| Compound | Space group | Functional | Strongest infrared line wavenumber [cm-1] | IR intensity of the most intense mode [km/mol] | Total intensity of the IR-active modes [km/mol] | Highest LO frequency of the IR-active modes [cm-1] |
|---|---|---|---|---|---|---|
| NH4VO3 | Pbcm | r2SCAN+rVV10 and r2SCAN | 696 | 1741 | 9191 | 3428 |